Calculated properties

According to DFT (PBEsol), MnTe (space group Cmc21) (uniaxial strain ε = +0.8% along [100]) has a longest distance from Te to its first shell of neighbours of 2.667 Å.
At the MS-PBEl level, CaPtSiN (space group P4/nmm) shows a volume of 16.1 Å³ per atom.
According to HISS, AgInSn2 (space group P4/mmm) (remark: without LO-TO splitting) has a highest zone-center phonon of 106 cm⁻¹.
According to hybrid DFT (HSE06), NaBeAs (space group P-6m2) has a calculated band gap of 1.05 eV.